Calculated properties

When TaIn2O5 in #2 is calculated with DFT-r2SCAN, the atomic volume is 13.4 Å³/atom.